Compound	Space group	System	Theory	Remark	Result
C2 Co6 Ga1 Mg1	No. 225	-3% uniaxial strain along [111]	GGA-PBEsol	-	density of states N(E) averaged over approximately E_F ± 0.2 eV 0.734 states/eV per atom; spin polarization near the Fermi level -25.99 %; maximum local spin moment 0.169 μB; energy difference ΔE with respect to the unstrained lattice 7.739 meV atom⁻¹; σ (uniaxial, tension positive) -7.996 GPa
Bi5 In1 Ta3	No. 191	-3% biaxial strain in the (10-10) plane, other dimensions held	HSE	doubtful: the k-mesh, or the interpolation on it, may be too coarse	density of states N(E) averaged over approximately E_F ± 0.2 eV 0.448 states/eV per atom